{"formula": "beta-molybdenum disilicide", "sg": "P6222", "case": "C interstitial", "xc": "r2SCAN with HSE06 band edges", "remark": "a lower state may be missing; a charge may not be stable; a further charge may be stable; this method missed its lab check", "maximum stable charge state, q_max [e]": 0.00, "lowest stable charge state q [e]": -2}
{"formula": "amorphous phase of InGaZnO4 (3 K/ps quench)", "case": "Zn atom (bonded to 5 O; 3.01 Å from the defect) at interstitial H (charge -1; as H on metal; nearest metals Zn at 1.8 Å, In at 2.0 Å, In at 2.4 Å, Ga at 2.7 Å and Ga at 2.7 Å)", "xc": "r2SCAN meta-GGA", "remark": "not checked against measurements; a learned potential made the glass; usually not the lowest form at this charge; without the cell's charged background, about 0.2 eV higher per unit of positive charge; with the core hole its sign may differ", "initial-state zinc 1s core-electron binding energy minus its mean value in the film without defects [eV]": -0.14, "Zn 1s BE shift (initial state only, same atom, defective minus pristine) [eV]": 0.02}
{"formula": "free-standing (110) slab of polar orthorhombic (Pca21) HfO2 with 6 cation layers", "case": "polar axis c, bare", "xc": "r2SCAN+rVV10", "remark": "not checked against measurements", "ECoN in cation layer 1 from the surface (mean of both sides)": 5.3, "ECoN in cation layer 2 from the surface (mean of both sides)": 6.7, "ECoN in cation layer 3 from the surface (mean of both sides)": 6.9}
{"formula": "a-In–Ga–Zn–O with cation ratio In:Ga:Zn = 2:1:2", "case": "Zn atom (bonded to 5 O; to 4 O without the defect; 3.49 Å from the defect) at an O vacancy (charge 0; the missing O was bonded to 1 In and 2 Ga; nearest metals Ga at 1.6 Å, Ga at 1.6 Å, In at 2.7 Å, Ga at 3.2 Å and Zn at 3.3 Å)", "xc": "r2SCAN meta-GGA", "remark": "such values missed their lab check; a learned potential made the glass", "nuclear quadrupole coupling constant C_Q of ⁶⁷Zn [MHz]": -8.4, "ηQ": 0.78}
{"formula": "2,2,6,6-tetramethyl-3,5-heptanedione (enol) adsorbed on Si0.5Ge0.5(100)-(2×1), with one H on each dimer atom", "case": "coverage 0.41 per nm², intact", "xc": "r2SCAN+rVV10", "remark": "one random arrangement of the alloy; at best metastable, as a reacted form is lower in r2SCAN+rVV10", "closest-contact distance between adsorbate H and surface H atoms not bonded to each other [Å]": 2.27}
{"formula": "H2S adsorbed on bare tetragonal SrTiO3(001) with SrO termination", "case": "coverage 0.83 per nm², intact", "xc": "r2SCAN+rVV10", "remark": "not checked against measurements; the real surface's reconstruction is left out; at best metastable, as a reacted form is lower in r2SCAN+rVV10", "adsorption energy (negative if bound) [eV]": -0.47}
{"formula": "Me-amd adsorbed on Rh(111)", "case": "Me-amd: N,N'-dimethylacetamidinate", "xc": "optB88-vdW//rev-vdW-DF2", "remark": "the same calculation in rev-vdW-DF2 missed its lab check", "formation energy w.r.t. CH4(g) + NH3(g) + H2(g) [eV]": 2.84}
{"formula": "amorphous Ga2O3", "case": "O atom (bonded to 4 Ga at 1.94 to 2.13 Å), defect-free, quenched sample 4", "xc": "r2SCAN meta-GGA", "remark": "such values missed their lab check; a learned potential made the glass", "C_Q(¹⁷O) [MHz]": -3.07, "ηQ": 0.27}
{"formula": "clean molybdenum (110) surface", "case": "reaction Mo(cht)(CO)3 → Mo(cht)(CO)2* + CO* (Mo(cht)(CO)3 = tricarbonyl(cycloheptatriene)molybdenum) at a full inhibitor layer of pyridine (bound by pyridine → C5H4N* + ½ H2; 4.6 per nm²), 1.54 nm² cell", "xc": "optB88-vdW//r2SCAN+rVV10", "remark": "not checked against measurements; a spectator ligand has slipped on or left its metal; the inhibitors move aside, over an unknown barrier", "E(adsorbed products) − E(separated reactants) [eV]": -0.50}
{"formula": "AlN2Ti", "sg": "I41/amd", "case": "Ni–vacancy pair moving on the N sublattice, an ordered alloy", "xc": "r2SCAN meta-GGA", "Bader charge on Ni at the saddle point [e]": -1.46, "m_Ni at the TS [μB]": 0.01, "relaxation volume at the saddle point [Å³]": 15.2, "closest Ni-N contact in the saddle-point configuration [Å]": 1.83, "closest Ni-Ti contact in the saddle-point configuration [Å]": 2.17, "closest Ni-Al contact in the saddle-point configuration [Å]": 2.21}
{"formula": "rutile TiO2 with 2 Al_Ti and 1 V_O per 16-f.u. cell", "case": "lowest arrangement found, (001) film at -1% biaxial strain, space group Cm, the ideal rutile cell's axes a ≤ b, single domain at 0 K and fixed strain", "xc": "DFT (PBEsol)", "remark": "the same calculation in r2SCAN+rVV10 missed its lab check; the rutile cell can't hold a distortion that may lower it; functionals disagree on whether it's polar; seems to include a switch that may be irreversible; the cell is polar, so this may be a frozen ferroelectric's response; r2SCAN+rVV10 missed a lab check of how strain shifts anatase's soft mode; undoped rutile TiO2 comes out much too soft", "P_ind normal to the film (E = 1 MV/cm, softer sense) [μC/cm²]": 29.98, "energy stored per unit volume at a through-thickness field of 1 MV/cm of the softer polarity [J/cm³]": 5.75}
{"formula": "gaseous MnBr(CO)3⁻", "case": "doublet, anion of: bromotricarbonylmanganese", "xc": "ωB97X-D3(BJ)", "zero-point vibrational energy (ZPVE) [eV]": 0.685, "lowest harmonic vibrational wavenumber [1/cm]": 39, "highest vibrational frequency in the harmonic approximation [1/cm]": 2056}
{"formula": "reactant complex of the gas-phase ligand exchange Rh(cod)Cp + AlH3 → RhH(cod) + AlH2Cp", "case": "singlet; cod: 1,5-cyclooctadiene", "xc": "ωB97M-V//ωB97X-D3(BJ)", "remark": "not checked against measurements", "enthalpy at 298 K with respect to the infinitely separated reactants [kJ mol⁻¹]": -54.1}
{"formula": "the aqueous cleavage of the Si-C bond of Si(OSiH3)2(OH)-CH3 (a cluster model of a low-k organosilicate) by HF", "case": "3 further explicit waters, etchant at 1 mol/L, associative path", "xc": "ωB97M-V/SMD//B3LYP-D4", "remark": "this method missed its lab check; the change with temperature is unreliable", "Gibbs free energy barrier at 80 °C (largest rise from the reactants or any preceding minimum) [kJ mol⁻¹]": 183.5, "common logarithm of the transition-state theory (TST) rate per bond per second in 1 molar etchant at 80 °C": -14.3}
{"formula": "regular C-C bond with added H near the interface of SiO2 on the polar faces of 4H-SiC (model 4)", "case": "1.1 Å into the 4H-SiC from interface 1, the Si face, (0001), of 4H-SiC against SiO2", "xc": "HSE06 hybrid DFT", "remark": "one site in one model; the defect moves or rebonds away from this site", "total spin magnetization in charge state -1 [μB]": 0.00, "nearest-neighbor distance of the H atom, to C, charge state -1 [Å]": 1.095, "IAO-based partial atomic charge on H at total charge -1 [e]": 0.16}
{"formula": "wurtzite AlN", "sg": "P63mc", "case": "N on Al's site, charge +1, spin 1/2, about Cs symmetry, nucleus: Al with 4 N at 1.86 to 2.09 Å, 3.09 Å from the atom with the most spin, mean of 2 alike", "xc": "DD-PBE0 on HSE06 geometries", "remark": "the isotropic part lacks core polarization", "isotropic component of the aluminum-27 hyperfine interaction [MHz]": 3.24, "²⁷Al dipolar hyperfine coupling b (A∥ = a_iso + 2b) [MHz]": 0.99}